reaction SiClOH* → OH* + SiCl* on Mo/Si-terminated tetragonal MoSi2(110)
functional: r2SCAN+rVV10//rev-vdW-DF2
remark: the same calculation in rev-vdW-DF2 missed its lab check
barrier height from the adsorbed reactant to the transition state: 0.88 eV

amorphous InGaZnO4 (a-InGaZnO4), O atom (neighbours Ga at 1.81 Å (which has 4 O), Zn at 1.97 Å (5 O), In at 2.10 Å (4 O); 3.81 Å from the defect) at interstitial H (charge -1; as H on metal; nearest metals Ga at 1.8 Å, In at 2.0 Å, Zn at 2.3 Å, Ga at 2.9 Å and In at 3.2 Å)
functional: LAK on r2SCAN geometries
remark: such values missed their lab check; a learned potential made the glass; usually not the lowest form at this charge; includes a lasting rearrangement of the glass
¹⁷O quadrupole coupling constant (C_Q): 4.94 MHz
quadrupolar asymmetry parameter η_Q: 0.47

one nickel atom adsorbed on a 1T-phase SnS2 monolayer, including reactions with the surface
functional: rev-vdW-DF2
remark: the same calculation in r2SCAN+rVV10 missed its lab check; it reacts with the surface, and a lower structure may well be missing; the program warned about an electronic state
adsorption energy relative to the isolated gas-phase atom (positive = exothermic): 4.65 eV

gaseous SbH2(OMe), name: dihydrido(methoxo)antimony
functional: binary-encounter-Bethe (BEB) theory on Hartree-Fock orbitals with an ωB97M-V threshold
remark: not checked against measurements
σ_max (total electron-impact ionization): 9.25 Å²
peak position of the electron-impact ionization cross section: 70 eV

amorphous SiBCN with 8% H (modelled as Si28B24N54C8H10), reaction B-C + NH3 → B-NH2 + H-C of one molecule with one B-C bond, at one 1.64 Å bond picked for a low transition state and for a low product, with the attacked B bonded to 1 N and 2 C, and the leaving C to 2 B and 2 Si at angles of 91°, 117° and 121° to the bond
functional: r2SCAN on r2SCAN+rVV10 geometries
remark: not checked against measurements; the glass is a bond-switching model; this glass's gap and easiest reactions may be those of defects
ΔE(free molecule + empty glass → pre-reaction complex): -1.03 eV

gaseous MnF2, name: manganese difluoride
functional: binary-encounter-Bethe (BEB) theory on Hartree-Fock orbitals with an ωB97M-V threshold
remark: not checked against measurements; Hartree-Fock's electronic state may differ from DFT's
total electron ionization cross section at 100 eV: 4.95 Å²
total electron ionization cross section at 200 eV: 4.70 Å²
total electron ionization cross section at 500 eV: 3.23 Å²
total electron ionization cross section at 1000 eV: 2.10 Å²

clean (111) surface of iridium, surface Ir atom (bonded to 9 Ir, and to O of the adsorbate; level with the adsorbate-free surface's top heavy atom; one of 2 alike) beside intact adsorbed hexafluoroacetylacetone (enol), θ = 0.98 nm⁻²
functional: r2SCAN+rVV10
smallest bond length d(Ir–Ir): 2.66 angstrom
length of the longest iridium–iridium bond: 2.78 angstrom
Ir(surface)-O(adsorbate) bond distance: 2.43 angstrom

Cl-terminated (-111) surface of monoclinic HfO2 with 9.2 Cl atoms per nm², reaction Hf(NMe3)* + NMe3(g) → Hf(NMe3)2* at a top Hf atom (originally bonded to 4 O and 3 Cl), in-plane supercell area: 1.31 nm2
functional: HSE06-D3(BJ)//r2SCAN+rVV10
remark: not checked against measurements; a state may be metastable; includes the strain of a crowded layer; may include a rearrangement of the surface
ΔE of ligand uptake: -0.58 eV

hydrolysis of the Ge–O bond of Ge(OH)3-OSiH3 (a cluster model of SiGe oxide) in aqueous solution, microsolvated by 3 additional waters, in pure water, associative channel
functional: DLPNO-CCSD(T)/CBS//B3LYP-D4 plus ωB97M-V/SMD solvation
remark: this method missed its lab check
activation free energy at 25 °C (largest rise from the reactants or any earlier minimum): 72.1 kJ/mol
log10 of the reaction rate per bond in 1/s from the Eyring equation for pure water at 25 °C: 0.2

the product complex of the gas-phase reaction Si(CH3)3(OCH3) + Si(OH)3(Si(OH)3) → Si(CH3)3(Si(OH)3) + Si(OH)3(OCH3), singlet; second reactant: a molecular model of an oxygen vacancy, which is an Si-Si bond; surface modeled: silica
functional: r2SCAN-D4//ωB97X-D3(BJ)
remark: not checked against measurements
enthalpy relative to the separated reactants at 298 K: -69.4 kJ/mol

gas-phase dissociative ionization e⁻ + MgMe → Mg⁺ + CH3 + 2 e⁻
functional: r2SCAN-D4//ωB97X-D3(BJ)
remark: not checked against measurements
thermochemical onset at 0 K: 8.52 eV

the reaction Ru(EtCp)2* + O* → Ru(cyclo[C(CH2CH2)CHCHCHCH])(EtCp)* + OH* on Ru(10-11)
functional: harmonic transition-state theory on r2SCAN+rVV10//rev-vdW-DF2
remark: the same calculation in rev-vdW-DF2 missed its lab check on barriers
log₁₀(k_1/s⁻¹), forward step, per site with θ = 1 for each adsorbed reactant, T = 200 °C: -3.1
log₁₀(k_1/s⁻¹), forward step, per site with θ = 1 for each adsorbed reactant, T = 300 °C: -0.5
log₁₀(k_1/s⁻¹), forward step, per site with θ = 1 for each adsorbed reactant, T = 400 °C: 1.4
lg(k_rev/s⁻¹) at 300 °C, site-normalised, unit coverages: -19.2

HI adsorbed on the Si-terminated CoSi2(111) surface pre-covered by 7.2 I nm⁻², periodic surface cell of 1.12 square nanometres
functional: optB88-vdW//rev-vdW-DF2
remark: the same calculation in rev-vdW-DF2 missed its lab check on clean surfaces
adsorption energy (negative values indicate binding): -0.46 eV

hydroxylated anatase TiO2(001), with 4.7 terminal OH per nm², etch step *Ti + *OH + HCl(g) + H2O(g) → *Ti-Cl + H2O(g) + H2O(g) (HCl turning OH into H2O, with H2O as the proton's relay), 1.28 nm² cell
functional: RPBE//r2SCAN+rVV10
remark: not checked against measurements; a barrierless path may exist; a higher saddle may lie on the way; the saddle covers only a later part of the step
barrier height measured from the initial state of the reaction path: 0.45 eV
ΔE_TS (relative to the separated reactants): -0.03 eV
overall barrier height with desorption, max(E_j − E_i) for state j after state i: 0.52 eV

ZnO, arsenic incorporated on the zinc sublattice (As_Zn), charge +2, spin 1/2, about C3v symmetry, nucleus: Zn with 4 O at 1.96 to 1.99 Å, 5.63 Å from the atom with the most spin, mean of 3 alike
functional: PBEsol on HSE06 geometries
remark: this charge is never the stable one; the isotropic part lacks core polarization
⁶⁷Zn isotropic hyperfine interaction A_iso: 1.52 MHz
axial component (A∥ − A_iso)/2 of the ⁶⁷Zn hyperfine tensor: 0.11 MHz

tetragonal ZrO2 in P42/nmc with Gd at 12.5% and Ge at 6.25% of the cation sites and O vacancies at 3.12% of the O sites for charge neutrality, cell and ions relaxed to zero stress, single Zr26Gd4Ge2O62 SQS cell
functional: HSE06 on r2SCAN+rVV10 geometries
remark: not checked against measurements; 4f levels left out
calculated E_g (counting any defect levels): 5.44 eV